Within GGA-PBEsol, AgLa₂O₃H [Immm] is found to have a density of states within about 0.2 eV of the Fermi level of 0.106 states/eV per atom. Within HSE, MgCoMn2B [P4/mmm] is found to have a density of states within about 0.2 eV of the Fermi level of 0.336 states/eV per atom, a spin polarisation near the Fermi level of -32.30 % and a largest spin moment on one atom of 3.768 μB. CaCoNiPb₂ [P4₂/mmc] was studied in vdW-DF-C09, where its density of states within about 0.2 eV of the Fermi level equals 0.750 states/eV per atom, its spin polarisation near the Fermi level equals -15.84 % and its largest spin moment on one atom equals 1.000 μB. ReTe₂ [P6₃/mmc] was studied in vdW-DF-cx, where its density of states within about 0.2 eV of the Fermi level equals 1.003 states/eV per atom.